Within r2SCAN, Ag2MgSiTe4 (space group I-42m) is found to have a κL along a at 300 K (BTE, r2SCAN) of 1.33 W/mK, a κ_lat,b (300 K, BTE, r2SCAN) of 1.33 W/mK, a phonon thermal conductivity along the c axis at 300 K from r2SCAN Boltzmann transport calculations of 0.94 W/mK, a MFP below which phonons contribute 50% of κ_lat at 300 K (r²SCAN, BTE) of 31.2 nm, a Tr(κL)/3 of the isotopically pure material at 300 K (BTE, r2SCAN functional) of 1.22 W/mK and a relative weight of four-phonon processes in the scattering of heat-conducting phonons at 300 K (r2SCAN Boltzmann transport) of 25.1 %. Li2SiS3 (space group Cmc21) was studied in r2SCAN+rVV10, where its κL along a at 300 K (BTE, r2SCAN) equals 5.07 W/mK, its κ_lat,b (300 K, BTE, r2SCAN) equals 6.00 W/mK, its phonon thermal conductivity along the c axis at 300 K from r2SCAN Boltzmann transport calculations equals 7.04 W/mK, its MFP below which phonons contribute 50% of κ_lat at 300 K (r²SCAN, BTE) equals 59.8 nm, its Tr(κL)/3 of the isotopically pure material at 300 K (BTE, r2SCAN functional) equals 6.10 W/mK and its relative weight of four-phonon processes in the scattering of heat-conducting phonons at 300 K (r2SCAN Boltzmann transport) equals 15.0 %. Within r2SCAN, PbFCl-type SrClF is found to have a κL along a at 300 K (BTE, r2SCAN) of 3.87 W/mK, a κ_lat,b (300 K, BTE, r2SCAN) of 3.87 W/mK, a phonon thermal conductivity along the c axis at 300 K from r2SCAN Boltzmann transport calculations of 2.08 W/mK, a MFP below which phonons contribute 50% of κ_lat at 300 K (r²SCAN, BTE) of 8.7 nm, a Tr(κL)/3 of the isotopically pure material at 300 K (BTE, r2SCAN functional) of 3.30 W/mK and a relative weight of four-phonon processes in the scattering of heat-conducting phonons at 300 K (r2SCAN Boltzmann transport) of 9.9 %. Cu2BeSiS4 (space group I-42m) was studied in r2SCAN, where its κL along a at 300 K (BTE, r2SCAN) equals 10.42 W/mK, its κ_lat,b (300 K, BTE, r2SCAN) equals 10.42 W/mK, its phonon thermal conductivity along the c axis at 300 K from r2SCAN Boltzmann transport calculations equals 9.34 W/mK, its MFP below which phonons contribute 50% of κ_lat at 300 K (r²SCAN, BTE) equals 127.1 nm, its Tr(κL)/3 of the isotopically pure material at 300 K (BTE, r2SCAN functional) equals 10.16 W/mK and its relative weight of four-phonon processes in the scattering of heat-conducting phonons at 300 K (r2SCAN Boltzmann transport) equals 11.3 %. Within r2SCAN, Li8SiO6 (space group P63cm) is found to have a κL along a at 300 K (BTE, r2SCAN) of 9.06 W/mK, a κ_lat,b (300 K, BTE, r2SCAN) of 9.06 W/mK, a phonon thermal conductivity along the c axis at 300 K from r2SCAN Boltzmann transport calculations of 7.87 W/mK, a MFP below which phonons contribute 50% of κ_lat at 300 K (r²SCAN, BTE) of 31.5 nm, a Tr(κL)/3 of the isotopically pure material at 300 K (BTE, r2SCAN functional) of 8.84 W/mK and a relative weight of four-phonon processes in the scattering of heat-conducting phonons at 300 K (r2SCAN Boltzmann transport) of 4.1 %. Within r2SCAN, Sc3AsTe3 (space group P21/m) (remark: without scattering by electrons) is found to have a κL along a at 300 K (BTE, r2SCAN) of 2.95 W/mK, a κ_lat,b (300 K, BTE, r2SCAN) of 5.63 W/mK, a phonon thermal conductivity along the c axis at 300 K from r2SCAN Boltzmann transport calculations of 3.06 W/mK, a Tr(κL)/3 of the isotopically pure material at 300 K (BTE, r2SCAN functional) of 3.96 W/mK and a LTC in the direction of easiest heat flow at 300 K from the phonon Boltzmann equation at the r2SCAN level of 5.63 W/mK. Within r2SCAN, Sn2MoO6 (space group P42/mnm) (remark: without scattering by spins) is found to have a κL along a at 300 K (BTE, r2SCAN) of 16.63 W/mK, a κ_lat,b (300 K, BTE, r2SCAN) of 16.63 W/mK, a phonon thermal conductivity along the c axis at 300 K from r2SCAN Boltzmann transport calculations of 15.15 W/mK, a Tr(κL)/3 of the isotopically pure material at 300 K (BTE, r2SCAN functional) of 16.64 W/mK and a LTC in the direction of easiest heat flow at 300 K from the phonon Boltzmann equation at the r2SCAN level of 16.63 W/mK. In2SiTe (space group I-42d) was studied in r2SCAN+rVV10, where its κL along a at 300 K (BTE, r2SCAN) equals 6.55 W/mK, its κ_lat,b (300 K, BTE, r2SCAN) equals 6.55 W/mK, its phonon thermal conductivity along the c axis at 300 K from r2SCAN Boltzmann transport calculations equals 5.44 W/mK, its MFP below which phonons contribute 50% of κ_lat at 300 K (r²SCAN, BTE) equals 103.6 nm, its Tr(κL)/3 of the isotopically pure material at 300 K (BTE, r2SCAN functional) equals 6.27 W/mK and its relative weight of four-phonon processes in the scattering of heat-conducting phonons at 300 K (r2SCAN Boltzmann transport) equals 19.9 %. CdZnSi2P4 (space group I-4) was studied in r2SCAN, where its κL along a at 300 K (BTE, r2SCAN) equals 15.60 W/mK, its κ_lat,b (300 K, BTE, r2SCAN) equals 15.60 W/mK, its phonon thermal conductivity along the c axis at 300 K from r2SCAN Boltzmann transport calculations equals 14.79 W/mK, its MFP below which phonons contribute 50% of κ_lat at 300 K (r²SCAN, BTE) equals 457.1 nm, its Tr(κL)/3 of the isotopically pure material at 300 K (BTE, r2SCAN functional) equals 15.85 W/mK and its relative weight of four-phonon processes in the scattering of heat-conducting phonons at 300 K (r2SCAN Boltzmann transport) equals 7.4 %. Within r2SCAN, Li3VS4 (space group P-43m) is found to have a κL along a at 300 K (BTE, r2SCAN) of 2.53 W/mK, a κ_lat,b (300 K, BTE, r2SCAN) of 2.53 W/mK, a phonon thermal conductivity along the c axis at 300 K from r2SCAN Boltzmann transport calculations of 2.53 W/mK, a MFP below which phonons contribute 50% of κ_lat at 300 K (r²SCAN, BTE) of 28.1 nm, a Tr(κL)/3 of the isotopically pure material at 300 K (BTE, r2SCAN functional) of 2.54 W/mK and a relative weight of four-phonon processes in the scattering of heat-conducting phonons at 300 K (r2SCAN Boltzmann transport) of 38.7 %. ilmenite-type KSbO3 was studied in r2SCAN+rVV10, where its κL along a at 300 K (BTE, r2SCAN) equals 8.57 W/mK, its κ_lat,b (300 K, BTE, r2SCAN) equals 8.57 W/mK, its phonon thermal conductivity along the c axis at 300 K from r2SCAN Boltzmann transport calculations equals 3.11 W/mK, its MFP below which phonons contribute 50% of κ_lat at 300 K (r²SCAN, BTE) equals 37.7 nm, its Tr(κL)/3 of the isotopically pure material at 300 K (BTE, r2SCAN functional) equals 6.78 W/mK and its relative weight of four-phonon processes in the scattering of heat-conducting phonons at 300 K (r2SCAN Boltzmann transport) equals 4.8 %. Zn5In2Te8 (space group I-4m2) was studied in r2SCAN, where its κL along a at 300 K (BTE, r2SCAN) equals 4.23 W/mK, its κ_lat,b (300 K, BTE, r2SCAN) equals 4.23 W/mK, its phonon thermal conductivity along the c axis at 300 K from r2SCAN Boltzmann transport calculations equals 4.14 W/mK, its MFP below which phonons contribute 50% of κ_lat at 300 K (r²SCAN, BTE) equals 81.3 nm, its Tr(κL)/3 of the isotopically pure material at 300 K (BTE, r2SCAN functional) equals 4.28 W/mK and its relative weight of four-phonon processes in the scattering of heat-conducting phonons at 300 K (r2SCAN Boltzmann transport) equals 12.6 %. Within r2SCAN, Cu2CdGeTe2Se2 (space group C2) is found to have a κL along a at 300 K (BTE, r2SCAN) of 3.64 W/mK, a κ_lat,b (300 K, BTE, r2SCAN) of 3.86 W/mK, a phonon thermal conductivity along the c axis at 300 K from r2SCAN Boltzmann transport calculations of 4.22 W/mK, a MFP below which phonons contribute 50% of κ_lat at 300 K (r²SCAN, BTE) of 114.5 nm, a Tr(κL)/3 of the isotopically pure material at 300 K (BTE, r2SCAN functional) of 3.91 W/mK and a relative weight of four-phonon processes in the scattering of heat-conducting phonons at 300 K (r2SCAN Boltzmann transport) of 14.7 %. GdBiTe (space group P4/nmm) was studied in r2SCAN (remark: without scattering by electrons or spins; metallic, and in good metals electrons carry most of the heat; the lattice part leaves out scattering by electrons, so may be too high), where its κL along a at 300 K (BTE, r2SCAN) equals 5.48 W/mK, its κ_lat,b (300 K, BTE, r2SCAN) equals 5.48 W/mK, its phonon thermal conductivity along the c axis at 300 K from r2SCAN Boltzmann transport calculations equals 1.56 W/mK, its Tr(κL)/3 of the isotopically pure material at 300 K (BTE, r2SCAN functional) equals 4.21 W/mK and its LTC in the direction of easiest heat flow at 300 K from the phonon Boltzmann equation at the r2SCAN level equals 5.48 W/mK. Cd4ZnTe5 (space group R3m) was studied in r2SCAN+rVV10, where its κL along a at 300 K (BTE, r2SCAN) equals 3.79 W/mK, its κ_lat,b (300 K, BTE, r2SCAN) equals 3.79 W/mK, its phonon thermal conductivity along the c axis at 300 K from r2SCAN Boltzmann transport calculations equals 3.57 W/mK, its MFP below which phonons contribute 50% of κ_lat at 300 K (r²SCAN, BTE) equals 95.8 nm, its Tr(κL)/3 of the isotopically pure material at 300 K (BTE, r2SCAN functional) equals 3.76 W/mK and its relative weight of four-phonon processes in the scattering of heat-conducting phonons at 300 K (r2SCAN Boltzmann transport) equals 28.8 %. Within r2SCAN, Sr2SnO4 (space group P42/ncm) is found to have a κL along a at 300 K (BTE, r2SCAN) of 2.74 W/mK, a κ_lat,b (300 K, BTE, r2SCAN) of 2.74 W/mK, a phonon thermal conductivity along the c axis at 300 K from r2SCAN Boltzmann transport calculations of 1.68 W/mK, a MFP below which phonons contribute 50% of κ_lat at 300 K (r²SCAN, BTE) of 5.1 nm, a Tr(κL)/3 of the isotopically pure material at 300 K (BTE, r2SCAN functional) of 2.40 W/mK and a relative weight of four-phonon processes in the scattering of heat-conducting phonons at 300 K (r2SCAN Boltzmann transport) of 13.4 %. AgCuCdGeSe4 (space group I-4) was studied in r2SCAN, where its κL along a at 300 K (BTE, r2SCAN) equals 1.35 W/mK, its κ_lat,b (300 K, BTE, r2SCAN) equals 1.35 W/mK, its phonon thermal conductivity along the c axis at 300 K from r2SCAN Boltzmann transport calculations equals 1.17 W/mK, its MFP below which phonons contribute 50% of κ_lat at 300 K (r²SCAN, BTE) equals 46.9 nm, its Tr(κL)/3 of the isotopically pure material at 300 K (BTE, r2SCAN functional) equals 1.30 W/mK and its relative weight of four-phonon processes in the scattering of heat-conducting phonons at 300 K (r2SCAN Boltzmann transport) equals 25.3 %. Within r2SCAN+rVV10, Ge3AsP2 (space group C2/m) is found to have a κL along a at 300 K (BTE, r2SCAN) of 6.97 W/mK, a κ_lat,b (300 K, BTE, r2SCAN) of 38.88 W/mK, a phonon thermal conductivity along the c axis at 300 K from r2SCAN Boltzmann transport calculations of 9.80 W/mK, a MFP below which phonons contribute 50% of κ_lat at 300 K (r²SCAN, BTE) of 113.5 nm, a Tr(κL)/3 of the isotopically pure material at 300 K (BTE, r2SCAN functional) of 21.69 W/mK and a relative weight of four-phonon processes in the scattering of heat-conducting phonons at 300 K (r2SCAN Boltzmann transport) of 6.0 %. Within r2SCAN, ZnBeO2 (space group I-42d) is found to have a κL along a at 300 K (BTE, r2SCAN) of 28.20 W/mK, a κ_lat,b (300 K, BTE, r2SCAN) of 28.20 W/mK, a phonon thermal conductivity along the c axis at 300 K from r2SCAN Boltzmann transport calculations of 23.46 W/mK, a MFP below which phonons contribute 50% of κ_lat at 300 K (r²SCAN, BTE) of 155.0 nm, a Tr(κL)/3 of the isotopically pure material at 300 K (BTE, r2SCAN functional) of 28.17 W/mK and a relative weight of four-phonon processes in the scattering of heat-conducting phonons at 300 K (r2SCAN Boltzmann transport) of 4.4 %. CaTa2N4 (space group Ama2) was studied in r2SCAN, where its κL along a at 300 K (BTE, r2SCAN) equals 6.95 W/mK, its κ_lat,b (300 K, BTE, r2SCAN) equals 6.95 W/mK, its phonon thermal conductivity along the c axis at 300 K from r2SCAN Boltzmann transport calculations equals 16.67 W/mK, its MFP below which phonons contribute 50% of κ_lat at 300 K (r²SCAN, BTE) equals 28.7 nm, its Tr(κL)/3 of the isotopically pure material at 300 K (BTE, r2SCAN functional) equals 10.26 W/mK and its relative weight of four-phonon processes in the scattering of heat-conducting phonons at 300 K (r2SCAN Boltzmann transport) equals 5.1 %. Sb2TeBr (space group R-3m) was studied in r2SCAN+rVV10, where its κL along a at 300 K (BTE, r2SCAN) equals 2.86 W/mK, its κ_lat,b (300 K, BTE, r2SCAN) equals 2.86 W/mK, its phonon thermal conductivity along the c axis at 300 K from r2SCAN Boltzmann transport calculations equals 0.41 W/mK, its MFP below which phonons contribute 50% of κ_lat at 300 K (r²SCAN, BTE) equals 15.2 nm, its Tr(κL)/3 of the isotopically pure material at 300 K (BTE, r2SCAN functional) equals 2.06 W/mK and its relative weight of four-phonon processes in the scattering of heat-conducting phonons at 300 K (r2SCAN Boltzmann transport) equals 13.0 %. Within r2SCAN, Sr2Hf7O16 (space group R-3) is found to have a κL along a at 300 K (BTE, r2SCAN) of 5.39 W/mK, a κ_lat,b (300 K, BTE, r2SCAN) of 5.39 W/mK, a phonon thermal conductivity along the c axis at 300 K from r2SCAN Boltzmann transport calculations of 6.62 W/mK, a MFP below which phonons contribute 50% of κ_lat at 300 K (r²SCAN, BTE) of 41.8 nm, a Tr(κL)/3 of the isotopically pure material at 300 K (BTE, r2SCAN functional) of 5.80 W/mK and a relative weight of four-phonon processes in the scattering of heat-conducting phonons at 300 K (r2SCAN Boltzmann transport) of 5.3 %. Ra2Sn (space group Pnma) was studied in r2SCAN, where its κL along a at 300 K (BTE, r2SCAN) equals 0.56 W/mK, its κ_lat,b (300 K, BTE, r2SCAN) equals 0.63 W/mK, its phonon thermal conductivity along the c axis at 300 K from r2SCAN Boltzmann transport calculations equals 0.65 W/mK, its MFP below which phonons contribute 50% of κ_lat at 300 K (r²SCAN, BTE) equals 15.4 nm, its Tr(κL)/3 of the isotopically pure material at 300 K (BTE, r2SCAN functional) equals 0.61 W/mK and its relative weight of four-phonon processes in the scattering of heat-conducting phonons at 300 K (r2SCAN Boltzmann transport) equals 10.0 %. Within r2SCAN, pyrite-type PbO2 (space group Pa-3) (remark: without scattering by electrons) is found to have a κL along a at 300 K (BTE, r2SCAN) of 4.78 W/mK, a κ_lat,b (300 K, BTE, r2SCAN) of 4.78 W/mK, a phonon thermal conductivity along the c axis at 300 K from r2SCAN Boltzmann transport calculations of 4.78 W/mK, a Tr(κL)/3 of the isotopically pure material at 300 K (BTE, r2SCAN functional) of 4.79 W/mK and a LTC in the direction of easiest heat flow at 300 K from the phonon Boltzmann equation at the r2SCAN level of 4.78 W/mK. Na2PdO2 (space group Immm) was studied in r2SCAN, where its κL along a at 300 K (BTE, r2SCAN) equals 44.97 W/mK, its κ_lat,b (300 K, BTE, r2SCAN) equals 11.18 W/mK, its phonon thermal conductivity along the c axis at 300 K from r2SCAN Boltzmann transport calculations equals 8.65 W/mK, its MFP below which phonons contribute 50% of κ_lat at 300 K (r²SCAN, BTE) equals 47.1 nm, its Tr(κL)/3 of the isotopically pure material at 300 K (BTE, r2SCAN functional) equals 22.11 W/mK and its relative weight of four-phonon processes in the scattering of heat-conducting phonons at 300 K (r2SCAN Boltzmann transport) equals 12.4 %. Within r2SCAN, In6TeO12 (space group R-3) is found to have a κL along a at 300 K (BTE, r2SCAN) of 4.63 W/mK, a κ_lat,b (300 K, BTE, r2SCAN) of 4.63 W/mK, a phonon thermal conductivity along the c axis at 300 K from r2SCAN Boltzmann transport calculations of 6.02 W/mK, a MFP below which phonons contribute 50% of κ_lat at 300 K (r²SCAN, BTE) of 65.3 nm, a Tr(κL)/3 of the isotopically pure material at 300 K (BTE, r2SCAN functional) of 5.10 W/mK and a relative weight of four-phonon processes in the scattering of heat-conducting phonons at 300 K (r2SCAN Boltzmann transport) of 14.0 %. Within r2SCAN, Sr4PdO6 (space group R-3c) is found to have a κL along a at 300 K (BTE, r2SCAN) of 3.45 W/mK, a κ_lat,b (300 K, BTE, r2SCAN) of 3.45 W/mK, a phonon thermal conductivity along the c axis at 300 K from r2SCAN Boltzmann transport calculations of 4.45 W/mK, a MFP below which phonons contribute 50% of κ_lat at 300 K (r²SCAN, BTE) of 20.6 nm, a Tr(κL)/3 of the isotopically pure material at 300 K (BTE, r2SCAN functional) of 3.80 W/mK and a relative weight of four-phonon processes in the scattering of heat-conducting phonons at 300 K (r2SCAN Boltzmann transport) of 5.3 %. orthorhombic ZnSnN2 (space group Pna21) was studied in r2SCAN, where its κL along a at 300 K (BTE, r2SCAN) equals 45.13 W/mK, its κ_lat,b (300 K, BTE, r2SCAN) equals 44.19 W/mK, its phonon thermal conductivity along the c axis at 300 K from r2SCAN Boltzmann transport calculations equals 46.81 W/mK, its MFP below which phonons contribute 50% of κ_lat at 300 K (r²SCAN, BTE) equals 266.7 nm, its Tr(κL)/3 of the isotopically pure material at 300 K (BTE, r2SCAN functional) equals 52.86 W/mK and its relative weight of four-phonon processes in the scattering of heat-conducting phonons at 300 K (r2SCAN Boltzmann transport) equals 5.8 %. chalcopyrite CdSiSb2 was studied in r2SCAN+rVV10, where its κL along a at 300 K (BTE, r2SCAN) equals 6.05 W/mK, its κ_lat,b (300 K, BTE, r2SCAN) equals 6.05 W/mK, its phonon thermal conductivity along the c axis at 300 K from r2SCAN Boltzmann transport calculations equals 5.50 W/mK, its MFP below which phonons contribute 50% of κ_lat at 300 K (r²SCAN, BTE) equals 168.7 nm, its Tr(κL)/3 of the isotopically pure material at 300 K (BTE, r2SCAN functional) equals 5.96 W/mK and its relative weight of four-phonon processes in the scattering of heat-conducting phonons at 300 K (r2SCAN Boltzmann transport) equals 20.6 %. NdAlGe (space group I41md) was studied in r2SCAN (remark: without scattering by electrons; metallic, and in good metals electrons carry most of the heat; the lattice part leaves out scattering by electrons, so may be too high), where its κL along a at 300 K (BTE, r2SCAN) equals 7.32 W/mK, its κ_lat,b (300 K, BTE, r2SCAN) equals 7.32 W/mK, its phonon thermal conductivity along the c axis at 300 K from r2SCAN Boltzmann transport calculations equals 6.65 W/mK, its Tr(κL)/3 of the isotopically pure material at 300 K (BTE, r2SCAN functional) equals 7.51 W/mK and its LTC in the direction of easiest heat flow at 300 K from the phonon Boltzmann equation at the r2SCAN level equals 7.32 W/mK. Within r2SCAN+rVV10, CsCd4P3 (space group P4/mmm) is found to have a κL along a at 300 K (BTE, r2SCAN) of 1.79 W/mK, a κ_lat,b (300 K, BTE, r2SCAN) of 1.79 W/mK, a phonon thermal conductivity along the c axis at 300 K from r2SCAN Boltzmann transport calculations of 0.64 W/mK, a MFP below which phonons contribute 50% of κ_lat at 300 K (r²SCAN, BTE) of 10.7 nm, a Tr(κL)/3 of the isotopically pure material at 300 K (BTE, r2SCAN functional) of 1.41 W/mK and a relative weight of four-phonon processes in the scattering of heat-conducting phonons at 300 K (r2SCAN Boltzmann transport) of 17.7 %. Within r2SCAN+rVV10, HfZrSeS5 (space group Pm) is found to have a κL along a at 300 K (BTE, r2SCAN) of 8.77 W/mK, a κ_lat,b (300 K, BTE, r2SCAN) of 16.71 W/mK, a phonon thermal conductivity along the c axis at 300 K from r2SCAN Boltzmann transport calculations of 1.55 W/mK, a MFP below which phonons contribute 50% of κ_lat at 300 K (r²SCAN, BTE) of 70.6 nm, a Tr(κL)/3 of the isotopically pure material at 300 K (BTE, r2SCAN functional) of 9.12 W/mK and a relative weight of four-phonon processes in the scattering of heat-conducting phonons at 300 K (r2SCAN Boltzmann transport) of 6.8 %.